Simulation summary

Compound; Space group; Theory; ⟨q_Bader⟩(C) [e]; ⟨q_Bader⟩(H) [e]; ⟨q_Bader⟩(N) [e]
C15H13N3; P2_1, #4; r²SCAN+rVV10; 0.05; 0.07; -0.55